Simulation summary

Q: What does DFT (r2SCAN) give for substitutional gold on the silicon site in zircon-type hafnium orthosilicate (remark: the spin is unsure)?
A: The local magnetic moment on the Au atom in charge state -2, within its PAW sphere is 0.45 Bohr magnetons.